First-principles data

ZnInGaO4 in R3m, W on In's site, ordered model, charge +2, 1 unpaired electron, no free-carrier scattering, averaged over directions by PBEsol (partly with r²SCAN force constants) + T-matrix and Boltzmann transport (remark: the same calculation in r2SCAN missed its lab check on dopants that give free carriers; the defect's scattering is probably a little low; leaves out scattering by the defect's spin or reorientation; the change in the bonds probably reaches beyond the atoms calculated; the real, disordered material conducts heat much less well; sensitive to a small gap between the defect's levels) -> defect density required to reduce the lattice thermal conductivity by 10% at 300 K 2.2e+19 per cm³, defect density required to reduce the lattice thermal conductivity by 50% at 300 K 4.7e+20 per cm³
diamond cubic silicon in Fd-3m, No. 227, boron at an interstitial site, q = -1, no scattering by free electrons or holes by HSE06 (partly with r²SCAN force constants) + T-matrix and Boltzmann transport (remark: the same calculation in r2SCAN missed its lab check on dopants that give free carriers; rough, as its electronic state depends on the k-points) -> defect density required to reduce the lattice thermal conductivity by 10% at 300 K 5e+18 per cm³, defect density required to reduce the lattice thermal conductivity by 50% at 300 K 7.8e+19 per cm³
wurtzite beryllium oxide, carbon substitutional on beryllium, C relaxed into a vacancy–C_i-like complex with q = -2, phonon–electron scattering omitted, directional avg. by PBEsol (partly with r²SCAN force constants) + T-matrix and Boltzmann transport (remark: the same calculation in r2SCAN missed its lab check on dopants that give free carriers; the defect's scattering is probably a little low) -> defect density required to reduce the lattice thermal conductivity by 10% at 300 K 4e+18 per cm³, defect density required to reduce the lattice thermal conductivity by 50% at 300 K 4.5e+19 per cm³
3C-silicon carbide in F-43m, No. 216, platinum at an interstitial site, q = +2, no scattering by free electrons or holes by r²SCAN + T-matrix and Boltzmann transport (remark: this method missed its lab check on dopants that give free carriers; the defect's scattering is probably a little low; may not be converged in the phonon mesh) -> defect density required to reduce the lattice thermal conductivity by 10% at 300 K 1.5e+18 per cm³, defect density required to reduce the lattice thermal conductivity by 50% at 300 K 2.5e+19 per cm³